Computed values

Sr2CaH6 in P-62m by HSE => calculated bandgap energy 4.15 eV
TiAu2 in I4/mmm, spin polarization neglected by r²SCAN => B0 170 GPa
Cu2MgGeSe4 in Pmn21 by r2SCAN+rVV10 => cell volume per atom 22.3 Å³/atom
Ni2Mn3O8 in Pmn21 by r²SCAN => cell volume per atom 9.8 Å³/atom
Sr2Hf3S8 in C2/m by r2SCAN+rVV10 => cell volume per atom 25.2 Å³/atom
AcNi2Ge in R-3m, (0001) facet, spin polarization neglected by r²SCAN => WF 2.02 eV
Rh2Sn6Ge in P-3m1 by r²SCAN => ρ_calc 7.51 g/cc, ΔE vs. competing phases 62 meV per atom, E_coh 4.02 eV/atom, DOS at EF 0.26 per eV per atom
WBeB in Cmcm by r²SCAN => calculated bandgap energy 0.00 eV
Zr4IrSi4 in C2/m, (11-2) facet by r²SCAN => surface energy 2.02 J/m2
copper metasilicate in Cmc2_1 by r2SCAN+U (remark: the magnetic order is undecided) => net spin moment 0.00 μB/atom
SrPrEuNbO6 in P-1 by r²SCAN (remark: 4f moments left out) => site magnetic moment (max.) 6.61 μ_B, magnetization 0.00 T, E(lowest non-FM order) − E(FM) -2 meV per magnetic atom
Mn3MoO6 in R3 by r²SCAN => modulus of elasticity in shear 51 GPa, tensile modulus 136 GPa
BaSn2S2 in P-3m1, (10-11) facet by r2SCAN+rVV10 => WF 4.32 eV
PtWCl6 in C2/m by r²SCAN => cell volume per atom 26.0 Å³/atom
CoSnWO6 in Pbcn by r2SCAN+U+rVV10 (remark: the magnetic order is undecided) => net spin moment 0.33 μB/atom
PdGa2O5 in C2/m by r²SCAN => cell volume per atom 11.4 Å³/atom
VMo in Pm-3m, (110) facet by GGA-PBEsol => WF 4.70 eV
NdHfAl2 in R-3m by r²SCAN => enthalpy of formation -0.43 eV/atom
Ni2Ga2O5 in Cm by r2SCAN+U => enthalpy of formation -1.69 eV/atom
NaCu2O2 in Pnma by r²SCAN => net spin moment 0.00 μB/atom
CuNi2PtO5 in P2_1/m by r2SCAN+U => enthalpy of formation -0.84 eV/atom
Ba3Sc4O9 in R-3, (02-27) facet by r²SCAN (remark: perhaps lowered by a distortion) => surface energy 1.07 J/m2
magnesium indium telluride in I-4, light: 520, lifetime: 1, gap: G0W0, bands: semilocal by G0W0 from r2SCAN, with r2SCAN's spin-orbit correction => calculated cell absorber Eg 2.10 eV
Fe2ZnGa3Ge2 in P2_1/c, double counting: fixed, kelvin: 600 by PBEsol+DMFT at 600 K with a fixed double counting => magnetic-ion character at the poorer band edge in DMFT, set to 0 if gapless or if a wide band determines the gap 0.00 %